Simulation summary

compound; system; functional; remark; on-site force constant of V along the softest direction [eV/Å²]; middle eigenvalue of the on-site force-constant matrix of V [eV/Å²]; on-site force constant of V along the stiffest direction [eV/Å²]
MgO (magnesium oxide); vanadium substituting for Mg, q = +1, spin state 2S = 2; DFT-PBEsol; sensitive to a small gap between the defect's levels; 19.4; 19.4; 21.9